Simulation summary

amorphous phase of Na<sub>2</sub>Si<sub>2</sub>O<sub>5</sub>, one triplet O2 molecule, at one cell's bottleneck, in a ring of 2 Na, 5 Si and 7 O atoms, centred 2.02 Å from the nearest atom of the undisturbed glass, closest contact O to O 2.37 Å by r2SCAN+rVV10 (remark: a learned potential made the glass; bonds of the glass change; the search can miss sites where the gas takes an electron or reacts; a lower path may be missing) → diffusion jump length λ 4.7 Å, maximum net displacement of a glass atom in the jump over the barrier 1.0 Å, E<sub>TS</sub> − E(shallower site) for that single hop at coarser settings 0.20 eV, E<sub>TS</sub> − E(deeper site) for that single hop at coarser settings 1.47 eV
amorphous phase of Ta<sub>3</sub>N<sub>5</sub>, one He atom, at one cell's bottleneck, in a ring of 4 Ta and 4 N atoms, centred 1.82 Å from the nearest atom of the undisturbed glass, closest contact He to N 2.04 Å by r2SCAN+rVV10 (remark: a learned potential made the glass) → diffusion jump length λ 5.9 Å, maximum net displacement of a glass atom in the jump over the barrier 0.1 Å, E<sub>TS</sub> − E(shallower site) for that single hop at coarser settings 1.19 eV, E<sub>TS</sub> − E(deeper site) for that single hop at coarser settings 1.53 eV
amorphous phase of Y<sub>2</sub>O<sub>3</sub>, one triplet O2 molecule, at one cell's bottleneck, in a ring of 4 Y and 4 O atoms, centred 1.74 Å from the nearest atom of the undisturbed glass, closest contact O to O 2.08 Å by r2SCAN+rVV10 (remark: a learned potential made the glass; the search can miss sites where the gas takes an electron or reacts; for the intact gas, which may also react with the glass; the gas is partly an ion, which semilocal DFT favours; some of the gas's spin passes to the glass; the barrier is only a lower bound for its path) → diffusion jump length λ 1.9 Å, maximum net displacement of a glass atom in the jump over the barrier 0.3 Å, E<sub>TS</sub> − E(shallower site) for that single hop at coarser settings 0.09 eV, E<sub>TS</sub> − E(deeper site) for that single hop at coarser settings 0.64 eV
amorphous phase of GeO<sub>2</sub>, one H2 molecule, at one cell's bottleneck, in a ring of 11 Ge and 11 O atoms, centred 2.15 Å from the nearest atom of the undisturbed glass, closest contact H to O 2.08 Å by r2SCAN+rVV10 (remark: a learned potential made the glass) → diffusion jump length λ 4.7 Å, maximum net displacement of a glass atom in the jump over the barrier 0.5 Å, E<sub>TS</sub> − E(shallower site) for that single hop at coarser settings 0.39 eV, E<sub>TS</sub> − E(deeper site) for that single hop at coarser settings 0.52 eV
amorphous phase of LaAlO<sub>3</sub>, one Ar atom, at one cell's bottleneck, in a ring of 3 Al, 2 La and 5 O atoms, centred 1.95 Å from the nearest atom of the undisturbed glass, closest contact Ar to O 2.56 Å by r2SCAN+rVV10 (remark: a learned potential made the glass; bonds of the glass change) → diffusion jump length λ 3.1 Å, maximum net displacement of a glass atom in the jump over the barrier 0.7 Å, E<sub>TS</sub> − E(shallower site) for that single hop at coarser settings 0.60 eV, E<sub>TS</sub> − E(deeper site) for that single hop at coarser settings 0.86 eV
borosilicate glass with four B to 15 Si (modelled as Si30B8O72), one triplet O2 molecule, at one cell's bottleneck, in a ring of 8 Si, 2 B and 10 O atoms, centred 1.85 Å from the nearest atom of the undisturbed glass, closest contact O to O 2.44 Å by r2SCAN+rVV10 (remark: the glass is a bond-switching model; the search can miss sites where the gas takes an electron or reacts) → diffusion jump length λ 5.2 Å, maximum net displacement of a glass atom in the jump over the barrier 0.4 Å, E<sub>TS</sub> − E(shallower site) for that single hop at coarser settings 0.48 eV, E<sub>TS</sub> − E(deeper site) for that single hop at coarser settings 0.69 eV
amorphous phase of Y<sub>2</sub>Si<sub>2</sub>O<sub>7</sub>, one Kr atom, at one cell's bottleneck, in a ring of 2 Y, 5 Si and 7 O atoms, centred 1.41 Å from the nearest atom of the undisturbed glass, closest contact Kr to O 2.57 Å by r2SCAN+rVV10 (remark: a learned potential made the glass; bonds of the glass change; a lower path may be missing) → diffusion jump length λ 3.5 Å, maximum net displacement of a glass atom in the jump over the barrier 1.4 Å, E<sub>TS</sub> − E(shallower site) for that single hop at coarser settings 0.88 eV, E<sub>TS</sub> − E(deeper site) for that single hop at coarser settings 1.29 eV
amorphous phase of Al<sub>2</sub>SiO<sub>5</sub>, one Ne atom, at one cell's bottleneck, in a ring of 2 Al, 3 Si and 5 O atoms, centred 1.62 Å from the nearest atom of the undisturbed glass, closest contact Ne to O 2.20 Å by r2SCAN+rVV10 (remark: a learned potential made the glass) → diffusion jump length λ 5.4 Å, maximum net displacement of a glass atom in the jump over the barrier 0.3 Å, E<sub>TS</sub> − E(shallower site) for that single hop at coarser settings 1.53 eV, E<sub>TS</sub> − E(deeper site) for that single hop at coarser settings 1.62 eV
amorphous phase of HfAl<sub>2</sub>O<sub>5</sub>, one N2 molecule, at one cell's bottleneck, in a ring of 3 Al, 2 Hf and 5 O atoms, centred 1.62 Å from the nearest atom of the undisturbed glass, closest contact N to O 2.20 Å by r2SCAN+rVV10 (remark: a learned potential made the glass; bonds of the glass change; for the intact gas, which may also react with the glass) → diffusion jump length λ 4.2 Å, maximum net displacement of a glass atom in the jump over the barrier 0.8 Å, E<sub>TS</sub> − E(shallower site) for that single hop at coarser settings 0.56 eV, E<sub>TS</sub> − E(deeper site) for that single hop at coarser settings 1.68 eV
amorphous phase of TiSi<sub>2</sub>O<sub>6</sub>, one Ar atom, at one cell's bottleneck, in a ring of 2 Ti, 4 Si and 6 O atoms, centred 1.86 Å from the nearest atom of the undisturbed glass, closest contact Ar to O 2.66 Å by r2SCAN+rVV10 (remark: a learned potential made the glass) → diffusion jump length λ 6.5 Å, maximum net displacement of a glass atom in the jump over the barrier 0.5 Å, E<sub>TS</sub> − E(shallower site) for that single hop at coarser settings 0.72 eV, E<sub>TS</sub> − E(deeper site) for that single hop at coarser settings 1.57 eV
normal-density amorphous SiO<sub>2</sub> generated by bond switching, one NO molecule, at one cell's bottleneck, in a ring of 7 Si and 7 O atoms, centred 2.33 Å from the nearest atom of the undisturbed glass, closest contact N to O 2.56 Å by r2SCAN+rVV10 (remark: the glass is a bond-switching model; the search can miss sites where the gas takes an electron or reacts) → diffusion jump length λ 4.0 Å, maximum net displacement of a glass atom in the jump over the barrier 0.3 Å, E<sub>TS</sub> − E(shallower site) for that single hop at coarser settings 0.30 eV, E<sub>TS</sub> − E(deeper site) for that single hop at coarser settings 0.30 eV
amorphous phase of Sc<sub>2</sub>O<sub>3</sub>, one Ar atom, at one cell's bottleneck, in a ring of 4 Sc and 4 O atoms, centred 1.98 Å from the nearest atom of the undisturbed glass, closest contact Ar to O 2.38 Å by r2SCAN+rVV10 (remark: a learned potential made the glass; bonds of the glass change; a lower path may be missing) → diffusion jump length λ 4.2 Å, maximum net displacement of a glass atom in the jump over the barrier 2.2 Å, E<sub>TS</sub> − E(shallower site) for that single hop at coarser settings 1.93 eV, E<sub>TS</sub> − E(deeper site) for that single hop at coarser settings 3.24 eV